First-principles data

tetragonal CaLa2Te4 (space group I-42d) by r2SCAN shifted to the HSE06 gap + SOC => calculated onset above band gap 0.28 eV, onset of direct absorption at 10 per μm 2.35 eV, direct absorption at 589 nm 4.1 per μm, efficiency of an ideal solar cell 0.5 μm thick by direct absorption 22.6 %
tetragonal La2O (space group P4/mmm) by r²SCAN => energy of formation -2.0 eV per atom
orthorhombic Ta2NiTe5 (space group Cmcm) by HSE06 => calculated band gap with spin-orbit coupling 0.00 eV
cubic CaCu3Ga2Sb2O12 (space group Pn-3) by HSE06 => sizes of the largest moments within atomic spheres (Cu) 0.75 μB
Nb2VRu3 (space group Pmma) by r²SCAN => colour CIELAB (L*) 83, colour CIELAB (a*) 0.00, colour CIELAB (b*) 0.00, colour CIELAB (C*) 0.00
orthorhombic Ba2MgHfSe5 (space group Cmc21) by r2SCAN+rVV10 => mean electron mass 0.50 electron masses
tetragonal MgHf2Pt9 (space group P4/mmm) by r²SCAN => resistivity times mean free path along worst axis 19.3 ×10⁻¹⁶ Ω m²
monoclinic C9H13ClN2O6 (space group P21) by r2SCAN+rVV10 => mean Bader basin volume (C) 9.2 Å³, mean Bader basin volume (H) 4.0 Å³, mean Bader basin volume (O) 17.0 Å³, mean Bader basin volume (N) 9.4 Å³, mean Bader basin volume (Cl) 33.0 Å³
monoclinic C4H10Cl2CuN2O4 (space group C2/c) by r2SCAN+rVV10 shifted to the HSE06 gap => refractive index at long wavelengths 1.66, electronic permittivity 2.75, refractive index at 589 nm 1.68, birefringence at long wavelengths 0.117, birefringence at 589 nm 0.126, Abbe number 42
tetragonal SrMoMnP2 (space group I-4m2) by r²SCAN => reflectance (450 nm) 39 %, reflectance (550 nm) 41 %, reflectance (633 nm) 45 %, reflectance (650 nm) 44 %
Li2CuHgF6 (space group P21/c) by HSE06 => calculated least direct gap 4.09 eV, calculated band gap with spin-orbit coupling 4.08 eV
hexagonal AuTaS2 (space group P-6m2) by r²SCAN => states at the Fermi level 0.091 per eV per atom
cubic CaCu3Pt4O12 (space group Im-3) by r²SCAN => largest spin moment within a sphere 0.61 μB
monoclinic Ni4GeSi3 (space group Pm) by r²SCAN => interband ε2 (3 eV) 13, interband ε2 (5 eV) 15
orthorhombic La3Pt2Zn2Si4 (space group Immm) by r²SCAN => elastic constant (C44) 57.2 GPa, elastic constant (C55) 54.6 GPa, elastic constant (C66) 51.8 GPa
orthorhombic Nb2MoCr (space group Imma) by r²SCAN => volume 16 Å³ per atom
YbMnF6 (space group P-1) by HSE06 => calculated least direct gap 3.46 eV
tetragonal Ba4MgZn (space group P4/mmm) by r²SCAN => wavelength (dip in reflectance) 490 nm, reflectance (dip in reflectance) 41 %
monoclinic Y3PO3 (space group C2/m) by r²SCAN => elastic constant (C11) 183 GPa, elastic constant (C12) 74.3 GPa, elastic constant (C13) 95.5 GPa, elastic constant (C22) 215 GPa, elastic constant (C23) 59.5 GPa, elastic constant (C33) 148 GPa
monoclinic RbTlMgI4 (space group P21/m) by r2SCAN+rVV10 => field gradient Vzz (Rb) -1.45 ×10²¹ V/m², field gradient's asymmetry (Rb) 0.21, quadrupole coupling size (Rb) 4.69 MHz, highest NQR line (Rb) 2.36 MHz, field gradient Vzz (Tl) 7.02 ×10²¹ V/m², field gradient's asymmetry (Tl) 0.54
triclinic C42H30N2O2 (space group P-1) by r2SCAN+rVV10 shifted to the HSE06 gap => refractive index at 589 nm (at 38° from c) 1.72, refractive index at 589 nm (at 58° from b) 2.14, refractive index at 589 nm (at 38° from b) 2.23
Mg4InBi (space group P4/mmm) by r²SCAN => mean Bader basin volume (Mg) 8.9 Å³, mean Bader basin volume (In) 63.6 Å³, mean Bader basin volume (Bi) 61.6 Å³
L12 ZrIr3 (space group Pm-3m) by r²SCAN => states at the Fermi level 0.63 per eV per atom
monoclinic Ba2PdP2 (space group C2/m) by r2SCAN+rVV10 => unscreened plasma energy of free electrons 2.00 eV, least unscreened plasma energy over polarisations 0.95 eV, lowest plasmon 11.41 eV, sunlight absorbed by an opaque piece 63 %, daylight through a 10 nm film 50 %, width of hyperbolic range 0.38 eV
Ba3Fe2O5Br2 (space group I213) by r2SCAN+U => distance to the next valence band of its spin 0.00 eV
tetragonal Sc6Zr2Ti (space group P42/mnm) by r²SCAN => largest spin moment within a sphere 1.05 μB, mean spin splitting in the top 1 eV of filled states 0.022 eV, mean spin splitting in the bottom 1 eV of empty states 0.024 eV, largest spin polarisation of a current 24 %, best other order less best altermagnet 7.4 meV per magnetic atom
orthorhombic Pt2AgIn (space group Cmmm) by r²SCAN => interband ε2 (0.5 eV) 15, interband ε2 (0.75 eV) 14, interband ε2 (1 eV) 17, interband ε2 (1.25 eV) 23, interband ε2 (1.5 eV) 25, interband ε2 (2 eV) 18
YZnIn (space group Imm2) by r²SCAN => unscreened plasma energy of free electrons 3.23 eV, least unscreened plasma energy over polarisations 2.49 eV, lowest plasmon 12.71 eV, sunlight absorbed by an opaque piece 46 %, daylight through a 10 nm film 28 %, width of hyperbolic range 0.00 eV
orthorhombic RbURuO6 (space group Imma) by r²SCAN => net moment 0.0 μB per atom
LaCu4 (space group I-4m2) by r²SCAN => nearest neighbours (Cu–Cu) 2.41 Å, nearest neighbours (La–Cu) 2.93 Å
orthorhombic Na2AmO2(BO3) (space group Cmcm) by HSE06 => calculated least direct gap 2.58 eV
ScB12H12 (space group C2/c) by r²SCAN => hole mass (along a) 5.3 m_e, hole mass (normal to the ab plane) 48 m_e